## an O vacancy with added 2 F near the interface of SiO2 on the polar faces of 4H-SiC, 0.7 Å into the amorphous SiO2 from interface 2, the C face, (000-1), of 4H-SiC against SiO2
HSE06 results
remark: one site in one model; shallow levels aren't counted; its depth differs with its charge
lowest-formation-energy charge state with the Fermi level at the valence band edge of 4H-SiC: 0.00 e
stable charge q for a Fermi energy at the 4H-SiC conduction-band edge: -2 e